compound  symmetry  system  method  remark  volume per atom [Å^3/atom]
LiAg2TaSe4  I-4  -3% uniaxial strain along [100]  HSE  -  26.2
Ti3Sn  Pm-3m  -  WC  -  17.6
BaAgAl2  R-3m  -  r²SCAN  -  27.1
TiVO3  Pm-3m  -  r²SCAN  not the ground state  11.1